Computed values

Formula	Space group	Case	Theory	Remark	Result
NbCuSi	Pnma, #62	(112) slab, slab: large	RPBE	-	adsorption energy of O by RPBE -1.742 eV
Pt6Cu5In	P2/m, #10	(001) slab	RPBE	-	adsorption energy of O by RPBE 1.243 eV; adsorption energy of OOH by RPBE 3.87 eV; adsorption energy of O less that of OOH by RPBE -2.63 eV
Sc5GeS5	C2/m, #12	(010) slab	RPBE	-	adsorption energy of O by RPBE -0.27 eV; adsorption energy of CO by RPBE -0.45 eV; adsorption energy of O less that of CO by RPBE 0.18 eV
Co2B	I4/mcm, #140	(211) slab	RPBE	-	adsorption energy of O by RPBE -0.36 eV
Tb4Pt3Zn	Pm, #6	(210) slab, slab: large	RPBE	-	adsorption energy of O by RPBE -1.96 eV; adsorption energy of CO by RPBE -1.08 eV; adsorption energy of O less that of CO by RPBE -0.884 eV
Ti6Ge5	Ibam, #72	(010) slab	RPBE	-	adsorption energy of O by RPBE -2.24 eV
Fe2AlB2	Cmmm, #65	(111) slab	RPBE	-	adsorption energy of O by RPBE -0.77 eV; adsorption energy of N by RPBE -0.51 eV; adsorption energy of N less that of O by RPBE 0.263 eV
GaHf3N2	P6_3/mmc, #194	(10-10) slab	RPBE	-	adsorption energy of O by RPBE -1.969 eV
Fe4CoAl5	P4/mmm, #123	(105) slab	RPBE	-	adsorption energy of O by RPBE -1.10 eV; adsorption energy of N by RPBE -0.85 eV; adsorption energy of N less that of O by RPBE 0.255 eV
Bi5S8	F-43m, #216	(100) slab	RPBE	relaxed again to a volume 9% larger than its try's	adsorption energy of O by RPBE 1.66 eV
YThN2	P4/mmm, #123	(110) slab	RPBE	-	adsorption energy of O by RPBE -1.23 eV
Tb2Rh3Ge	R-3m	(01-12) surface	RPBE	-	adsorption energy of O by RPBE -1.21 eV; adsorption energy of N by RPBE -0.58 eV; adsorption energy of N less that of O by RPBE 0.628 eV
ErAsTe	Pnma, #62	(101) slab	RPBE	-	adsorption energy of O by RPBE -0.35 eV; adsorption energy of CO by RPBE -0.39 eV; adsorption energy of O less that of CO by RPBE 0.04 eV
Co2Ni3	I4/mmm	(105) surface	RPBE	-	adsorption energy of O by RPBE 0.166 eV
YAl	Pm-3m	(110) surface	RPBE	-	adsorption energy of O by RPBE -2.358 eV
Mo3B2	P4/mbm, #127	-	RPBE	-	adsorption energy of O by RPBE -1.28 eV; adsorption energy of C by RPBE 1.91 eV; adsorption energy of C less that of O by RPBE 3.19 eV
Ta3Mo4	I4/mmm, #139	-	RPBE	-	adsorption energy of O by RPBE -1.99 eV
NbZn2Al	P4/mmm, #123	(111) slab	RPBE	-	adsorption energy of O by RPBE -1.32 eV
CaCu3Ru4O12	Im-3, #204	(100) slab, slab: large	RPBE	-	adsorption energy of O by RPBE 1.346 eV
Fe4AlGe	P3m1	(0001) surface, slab: large	RPBE	-	adsorption energy of O by RPBE -0.76 eV
ZrCd	P4/nmm, #129	(102) slab, slab: large	RPBE	-	adsorption energy of O by RPBE -3.19 eV
Pt5P2	C2/c, #15	(100) slab	RPBE	-	adsorption energy of O by RPBE 0.34 eV; adsorption energy of C by RPBE 2.96 eV; adsorption energy of C less that of O by RPBE 2.62 eV
Fe6Ga2Al	C2/m, #12	(010) slab	RPBE	-	adsorption energy of O by RPBE -0.029 eV
MoTe	P6_3/m, #176	(10-10) slab	RPBE	-	adsorption energy of O by RPBE 1.97 eV
chalcopyrite-type CuPN2	-	(102) slab	RPBE	-	adsorption energy of O by RPBE -0.50 eV; adsorption energy of CO by RPBE -0.98 eV; adsorption energy of O less that of CO by RPBE 0.48 eV
TaGa	P4/mmm, #123	(101) slab	RPBE	-	adsorption energy of O by RPBE -1.29 eV; adsorption energy of CO by RPBE -1.37 eV; adsorption energy of O less that of CO by RPBE 0.09 eV
full-Heusler MgPd2Sb	-	(110) slab	RPBE	-	adsorption energy of O by RPBE 0.71 eV; adsorption energy of C by RPBE 3.98 eV; adsorption energy of C less that of O by RPBE 3.268 eV
Cu2GeSe2S	Imm2	(010) surface	RPBE	-	adsorption energy of O by RPBE 2.13 eV; adsorption energy of OH by RPBE 1.17 eV; adsorption energy of O less that of OH by RPBE 0.96 eV
CaMg2Ni9	R-3m, #166	(02-21) slab	RPBE	-	adsorption energy of O by RPBE -0.98 eV; adsorption energy of CO by RPBE -1.98 eV; adsorption energy of O less that of CO by RPBE 1.00 eV
Mg2Pd5Te	Pbam, #55	(010) slab	RPBE	-	adsorption energy of O by RPBE 0.856 eV; adsorption energy of OOH by RPBE 3.12 eV; adsorption energy of O less that of OOH by RPBE -2.26 eV
ZrBeB	P-6m2, #187	(0001) slab, slab: large	RPBE	-	adsorption energy of O by RPBE -3.304 eV
CsCl-type FeCo	-	(110) slab, slab: large	RPBE	-	adsorption energy of O by RPBE -0.427 eV